Calculated properties

Formula & Symmetry & Case & Functional & Remark & Result \\
\hline
noncentrosymmetric orthorhombic Pca2₁ polymorph of Hf₀.₅Zr₀.₅O₂ & - & (011)-oriented film at +3% biaxial strain, single Hf₁₆Zr₁₆O₆₄ special quasirandom structure & r²SCAN+rVV10 & - & mean polar displacement of the anions from their fluorite sites 0.251 Å \\
cubic Sc₂O₃ & Ia3̄, #206 & N at an interstitial site (Nᵢ) & DD-RSH-CAM & - & distance from the N atom to its nearest neighbour, O (charge +3) 1.24 Å; distance from the N atom to its nearest neighbour, O (charge +2) 1.32 Å; distance from the N atom to its nearest neighbour, O (charge 0) 1.31 Å; distance from the N atom to its nearest neighbour, O (charge -1) 1.43 Å \\
GaP (F-43m) at a substitutional Be doping level of 3.9×10²⁰ cm⁻³ (Ga-site dopant fraction x = 1.56%) & - & neutral dopants in a periodic supercell, undoped r2SCAN lattice parameters, without SOC & r²SCAN & not checked against measurements & Fermi level below the valence band edge (undoped host with as many holes in rigid bands) 0.137 eV; density of states at the Fermi level (undoped host with as many holes in rigid bands) 4.3e+21 per eV per cm³ \\
CH₃CH₂CH₂CH(ads) → CH₃CH₂CH₂C(ads) + H(ads) on RuAl(110) with mixed Al/Ru termination & - & - & optB88-vdW//rev-vdW-DF2 & not checked against measurements & reaction energy (each species adsorbed separately) -0.76 eV \\
low-cristobalite SiO₂(101) (single-silanol coverage: 4.9 nm⁻²) & - & band of the bend of OH bonded to Hf and Ta (mixed with the Hf-O stretch of O bonded to Hf and Ta; the lower in wavenumber of 2 such; one mode per cell) at the reacting site after the step Ta-O-H* + HfCl4 → Ta-O-HfCl3* + HCl (earlier: TaCl5 binds at O-H and loses Cl as HCl, then H2O replaces the grafted group's Cl with OH, releasing HCl (four times)), 1.6 nm² supercell & GGA-PBEsol & not checked against measurements; the product may have lower forms & infrared intensity (per cell, field normal to the surface) 26 km/mol \\
3C-SiC & F-43m & Co on Si's site, 3C polytype, charge 0, spin 1/2, about Cs symmetry, nucleus: Si with 4 C at 1.88 to 1.90 Å, 3.08 Å from the atom with the most spin, mean of 2 alike, the higher in isotropic coupling's size of 2 such & r²SCAN on HSE06 geometries & - & net spin on the atom (in its Voronoi cell) 0.003 electrons \\
reaction Rh(C2H4)2(acac)* → Rh(CH3C(O)CHC(CH2)O)(C2H4)2* + H* on Rh(111) precovered with 10.2 H per nm² & - & 1.57 nm² cell, acac: acetylacetonate & harmonic transition-state theory on r²SCAN+rVV10//rev-vdW-DF2 & the same calculation in rev-vdW-DF2 missed its lab check on clean surfaces' barriers; the slab's lower magnetic state isn't used; may be too fast, as any rise to the separated fragments isn't counted & log10 of the forward rate constant in s⁻¹ (200 °C) 9.8; log10 of the forward rate constant in s⁻¹ (300 °C) 10.4; log10 of the forward rate constant in s⁻¹ (400 °C) 10.9 \\
a-InGaZnO₄ dosed with 6.0 HCl per nm², starting from the bare surface & - & recoil ejection of H2O from the surface, 1.16 nm² cell, 0 K, one simulation of a 2.936 eV kick along the outward normal to the whole H₂O unit, which is anchored by 1 O-Ga bond and whose O sits 1.87 Å below the top atom & r²SCAN molecular dynamics & may be off, as the trajectory didn't conserve energy well; a learned potential made the glass & gain in potential energy (at 140.8 fs) 2.35 eV; gain in potential energy (at 169.3 fs) 2.40 eV; gain in potential energy (at 197.8 fs) 2.50 eV \\
β-Ga2O3 & C2/m & Li on Ga's site next to interstitial H, charge -1, on the Ga site with 4 O at 1.84 to 1.87 Å & r²SCAN & - & Bader charge of O (one atom 1.2 Å from the defect's centre) -1.32 e; Bader charge of O (one atom 2.1 Å from the defect's centre) -1.32 e; Bader charge of O (mean over 2 atoms 2.5 Å from the defect's centre) -1.32 e; Bader charge of O (mean over 2 atoms 2.7 Å from the defect's centre) -1.31 e; Bader charge of Ga (mean over 3 atoms 2.9 Å from the defect's centre) 2.00 e; Bader charge of Ga (mean over 2 atoms 3.1 Å from the defect's centre) 1.90 e \\
initially bare monoclinic WO3(001), after replacing 0.9 O per nm² by S & - & 1.08 nm² cell & r²SCAN+rVV10 & from a provisional projection & mean ICOHP of the intact back bonds to O before the modification (surface W bonded to 1 S of the added atoms) -5.45 eV; mean ICOHP of the intact back bonds to O after the modification (surface W bonded to 1 S of the added atoms) -5.46 eV \\
hexagonal La₂O₃ & - & N replacing O (NO), net magnetization 1 μB (q = +4), 2 μB (q = +3), metastable geometry for q = +4 & HISS & may be a broken-symmetry spin state; one charge is never the lowest (negative U); such values missed their lab check & emission width at 0 K (electron capture at charge +4) 0.47 eV \\
initial complex of ScH₂Cl with SiH₄ on the gas-phase ligand-exchange pathway to ScH₃ + SiH₃Cl & - & multiplicity: singlet & PBE0-D3(BJ)//ωB97X-D3(BJ) & not checked against measurements & enthalpy at 298 K relative to the separated reactants -41.2 kJ/mol \\
GaN & P6₃mc, #186 & B replacing Ga at an edge-type threading dislocation with an a-type Burgers vector, Burgers vector 1/3⟨11-20⟩, line along [0001], glide plane (1-100), core structure: 8 ring, one defect per 10.4 Å of line & HSE06 on r²SCAN geometries & not checked against measurements & most stable charge state (at the core, Fermi level at mid-gap) 0.00 e; most stable charge state (in the bulk, Fermi level at mid-gap) 0.00 e \\
CCHCH₂CHC/Pt(111) adsorption system & - & - & rev-vdW-DF2 & - & shortest bond from adsorbate C to surface Pt 1.97 Å; longest C-C bond length within the adsorbate 1.51 Å; longest C-H bond length within the adsorbate 1.11 Å \\
CH₃CH₂OH(ad) → CH₃CH₂O(ad) + H(ad) on Mo(110) with toluene precoverage 1.1 nm⁻² & - & 1.75 nm² surface supercell & RPBE//rev-vdW-DF2 & the clean surface's cell may differ in width & energy of the transition state less that on the clean surface, both relative to the gas 0.10 eV \\
Ta₂AlC & P6₃/mmc, #194 & interstitial Re diffusion & RPBE on r²SCAN geometries & not checked against measurements & migration barrier (within the (001) plane) 1.08 eV; upper bound on the migration barrier (in all three dimensions) 8.31 eV; solution energy at the highest saddle (against bulk Re) 3.32 eV \\